PbSnZn2Te4 (space group C2/m) / r²SCAN / average distance from the Pb site to its 6 nearest neighbors 3.204 Å
Pb6Bi3IBr2 (space group C2/m) / r²SCAN / average distance from the Pb site to its 6 nearest neighbors 3.304 Å
Ba2CaPbTe4 (space group P2/m) / r²SCAN / average distance from the Pb site to its 6 nearest neighbors 3.308 Å
SnPbSi2O8 (space group P2/m) / r²SCAN / average distance from the Pb site to its 6 nearest neighbors 2.127 Å